DFT results

1. Pt3AgP (space group C2/m, no. 12): r2SCAN meta-GGA Drude plasma frequency 4.25 eV, root-mean-square Fermi velocity 6.02 ×10⁵ m/s, ρ_0 × λ 17.7 ×10⁻¹⁶ Ω m², minimum plasma frequency 3.81 eV, maximum plasma frequency 4.80 eV, ρ_0λ along the best axis 13.6 ×10⁻¹⁶ Ω m²
2. Pd3CuSb8 (space group R-3, no. 148): r2SCAN meta-GGA Drude plasma frequency 3.24 eV, root-mean-square Fermi velocity 5.11 ×10⁵ m/s, ρ_0 × λ 25.4 ×10⁻¹⁶ Ω m², minimum plasma frequency 3.19 eV, maximum plasma frequency 3.36 eV, ρ_0λ along the best axis 24.8 ×10⁻¹⁶ Ω m²
3. ordered AuSb0.5As0.5 (space group R-3m, no. 166): r2SCAN meta-GGA Drude plasma frequency 7.73 eV, root-mean-square Fermi velocity 10.5 ×10⁵ m/s, ρ_0 × λ 9.29 ×10⁻¹⁶ Ω m², minimum plasma frequency 7.05 eV, maximum plasma frequency 8.04 eV, ρ_0λ along the best axis 8.67 ×10⁻¹⁶ Ω m²
4. MgPdZn2 (space group I4/mmm, no. 139): r2SCAN meta-GGA Drude plasma frequency 6.87 eV, root-mean-square Fermi velocity 11.5 ×10⁵ m/s, ρ_0 × λ 12.3 ×10⁻¹⁶ Ω m², minimum plasma frequency 5.21 eV, maximum plasma frequency 7.56 eV, ρ_0λ along the best axis 10.7 ×10⁻¹⁶ Ω m²
5. Ti5Ta2Pd (space group Fmm2, no. 42): r2SCAN meta-GGA Drude plasma frequency 3.79 eV, root-mean-square Fermi velocity 2.96 ×10⁵ m/s, ρ_0 × λ 11.1 ×10⁻¹⁶ Ω m², minimum plasma frequency 3.46 eV, maximum plasma frequency 4.20 eV, ρ_0λ along the best axis 8.99 ×10⁻¹⁶ Ω m²
6. BaBSe3 (space group C2/m, no. 12): r²SCAN+rVV10 Drude plasma frequency 3.53 eV, root-mean-square Fermi velocity 11.8 ×10⁵ m/s, ρ_0 × λ 46.4 ×10⁻¹⁶ Ω m², minimum plasma frequency 0.09 eV, maximum plasma frequency 6.10 eV, ρ_0λ along the best axis 15.5 ×10⁻¹⁶ Ω m²
7. Sc4Ni3Au (space group R-3m, no. 166): r2SCAN meta-GGA Drude plasma frequency 5.53 eV, root-mean-square Fermi velocity 5.45 ×10⁵ m/s, ρ_0 × λ 9.17 ×10⁻¹⁶ Ω m², minimum plasma frequency 5.48 eV, maximum plasma frequency 5.56 eV, ρ_0λ along the best axis 9.06 ×10⁻¹⁶ Ω m²
8. L12 PdCu3 (space group Pm-3m, no. 221): r2SCAN meta-GGA Drude plasma frequency 7.23 eV, root-mean-square Fermi velocity 8.03 ×10⁵ m/s, ρ_0 × λ 8.19 ×10⁻¹⁶ Ω m²
9. Y4As3S (space group I4/mmm): r2SCAN meta-GGA Drude plasma frequency 3.82 eV, root-mean-square Fermi velocity 8.09 ×10⁵ m/s, ρ_0 × λ 27.3 ×10⁻¹⁶ Ω m², minimum plasma frequency 3.70 eV, maximum plasma frequency 3.88 eV, ρ_0λ along the best axis 26.2 ×10⁻¹⁶ Ω m²
10. CrIrAl2 (space group Fm-3m, no. 225): r2SCAN meta-GGA Drude plasma frequency 3.88 eV, root-mean-square Fermi velocity 4.95 ×10⁵ m/s, ρ_0 × λ 21.3 ×10⁻¹⁶ Ω m², current spin polarization 19 %
11. CaPd2As2 (space group P4/mmm, no. 123): r2SCAN meta-GGA Drude plasma frequency 4.71 eV, root-mean-square Fermi velocity 7.50 ×10⁵ m/s, ρ_0 × λ 17.6 ×10⁻¹⁶ Ω m², minimum plasma frequency 4.65 eV, maximum plasma frequency 4.84 eV, ρ_0λ along the best axis 16.1 ×10⁻¹⁶ Ω m²
12. Mg3Pd3Al (space group R-3m, no. 166): r2SCAN meta-GGA Drude plasma frequency 5.52 eV, root-mean-square Fermi velocity 6.80 ×10⁵ m/s, ρ_0 × λ 12.5 ×10⁻¹⁶ Ω m², minimum plasma frequency 5.41 eV, maximum plasma frequency 5.74 eV, ρ_0λ along the best axis 12.1 ×10⁻¹⁶ Ω m²